{"formula": "amorphous HfO2 surface at a coverage of 6.7 OH per nm²", "case": "surface O atom (bonded to H and Hf, and to Si of the adsorbate; accepting an H bond from O; level with the adsorbate-free surface's top heavy atom) beside intact adsorbed SiF2, coverage 0.84 per nm²", "xc": "PBEsol ΔSCF on r²SCAN+rVV10 geometries", "remark": "its lab check passed, but had no case like this; one small patch, and a learned potential made the glass", "O 1s binding energy (referenced to the vacuum level of the adsorbate-free surface, calibrated to one measured line) [eV]": 537.36, "O 1s BE shift from the substrate signal [eV]": 2.85}
{"formula": "α-cristobalite SiO2(101) surface with 4.9 single silanol groups per nm²", "case": "band of the bend of OH bonded to Si (the lower in wavenumber of 2 such; one mode per cell) at the reacting site after the step Mg-O-H* + Hf(NMe2)4 → Mg-O-Hf(NMe2)3* + HNMe2 (earlier: MgCp2 binds at O-H and loses Cp as CpH, then H2O replaces the grafted group's Cp with OH, releasing CpH), 1.6 nm² cell", "xc": "r²SCAN+rVV10", "remark": "such values missed their lab check in r2SCAN+rVV10; the product may have lower forms", "harmonic frequency [cm⁻¹]": 1010, "harmonic frequency ω of the deuterated analog (D for H) [cm⁻¹]": 773}